Calculated properties

- Li<sub>2</sub>MgSi (#215): r2SCAN highest phonon frequency ω<sub>max</sub> 449 cm^-1, phonon band center 260 cm^-1, Debye temperature from the first moment of the phonon density of states 499 K, largest frequency gap in the phonon band structure 0 cm^-1, zero-point energy correction 48.4 meV per atom, isochoric specific heat capacity (298 K) 1.31 J g⁻¹ K⁻¹
- BaPtSbO<sub>6</sub> (#149): r2SCAN (remark: may be too low, without LO-TO splitting) highest phonon frequency ω<sub>max</sub> 671 cm^-1
- Zr<sub>2</sub>ON<sub>2</sub> (#139): r2SCAN highest phonon frequency ω<sub>max</sub> 934 cm^-1, highest LO phonon frequency at Γ 934 cm^-1, phonon band center 377 cm^-1, Debye temperature from the first moment of the phonon density of states 723 K, largest frequency gap in the phonon band structure 0 cm^-1, zero-point energy correction 70.1 meV per atom
- Zn2In2S5 (P63mc): r2SCAN+rVV10 highest phonon frequency ω<sub>max</sub> 410 cm^-1
- Ca6PdO8 (Fm-3m): r2SCAN highest phonon frequency ω<sub>max</sub> 576 cm^-1, highest LO phonon frequency at Γ 576 cm^-1, phonon band center 318 cm^-1, Debye temperature from the first moment of the phonon density of states 610 K, largest frequency gap in the phonon band structure 0 cm^-1, zero-point energy correction 59.1 meV per atom
- monazite samarium phosphate: r2SCAN highest phonon frequency ω<sub>max</sub> 1181 cm^-1, highest LO phonon frequency at Γ 1181 cm^-1, phonon band center 473 cm^-1, Debye temperature from the first moment of the phonon density of states 907 K, largest frequency gap in the phonon band structure 302 cm^-1, zero-point energy correction 87.9 meV per atom
- CaSi<sub>2</sub>O<sub>5</sub> (#2): r2SCAN highest phonon frequency ω<sub>max</sub> 1093 cm^-1, highest LO phonon frequency at Γ 1085 cm^-1, phonon band center 502 cm^-1, Debye temperature from the first moment of the phonon density of states 964 K, largest frequency gap in the phonon band structure 18 cm^-1, zero-point energy correction 93.4 meV per atom
- Na<sub>3</sub>GeTe<sub>3</sub> (#14): r2SCAN+rVV10 highest phonon frequency ω<sub>max</sub> 273 cm^-1, phonon band center 113 cm^-1, Debye temperature from the first moment of the phonon density of states 217 K, largest frequency gap in the phonon band structure 27 cm^-1, zero-point energy correction 21.0 meV per atom, isochoric specific heat capacity (298 K) 0.322 J g⁻¹ K⁻¹